DFT results

We ran DD-PBE0 on HSE06 geometries on the La_Zr-Cl_O complex in baddeleyite (ZrO2) (charge +1, spin 1/2, on the O site with 3 Zr at a mean 2.09 Å, about C1 symmetry, nucleus: Cl with 2 O at 2.35 to 2.68 Å, 3 Zr at 2.49 to 2.97 Å and 1 La at 2.84 Å, part of the defect, 2.35 Å from the atom with the most spin) (remark: this charge is never the stable one; the isotropic part lacks core polarization) and found that its isotropic hyperfine parameter A_iso of chlorine-35 is 68.3 MHz and its b(³⁵Cl) (with A∥ = a + 2b) is 29.2 MHz.
We ran PBEsol on HSE06 geometries on Cl_O in cubic Y2O3 (charge -1, spin 1, about C1 symmetry, nucleus: Cl with 4 Y at 2.54 to 2.75 Å and 2 O at 2.90 Å, part of the defect, 2.66 Å from the atom with the most spin) (remark: the isotropic part lacks core polarization; in a test radical the isotropic part was over 25% off the all-electron value) and found that its isotropic hyperfine parameter A_iso of chlorine-35 is 7.93 MHz and its b(³⁵Cl) (with A∥ = a + 2b) is 0.41 MHz.
We ran r2SCAN on HSE06 geometries on C on Si's site next to Cl on C's site in 4H-SiC (P63mc) (4H polytype, charge 0, spin 1/2, on the hexagonal site of C and the quasi-cubic site of Si, about Cs symmetry, nucleus: Cl with 3 Si at 2.18 to 2.51 Å, part of the defect, 2.51 Å from the atom with the most spin) (remark: the isotropic part lacks core polarization; in a test radical the isotropic part was over 25% off the all-electron value) and found that its isotropic hyperfine parameter A_iso of chlorine-35 is 32.4 MHz and its b(³⁵Cl) (with A∥ = a + 2b) is 2.54 MHz.